Computed values

Formula  System  Method  Remark  Spin magnetic moment in the +1 charge state [μ_B]
ferroelectric orthorhombic hafnia  substitutional Al impurity at the Hf site neighboring a substitutional Si impurity at the Hf site (Al_Hf–Si_Hf)  DFT-HSE06  the host may rearrange around Al_Hf–Si_Hf(+1)  2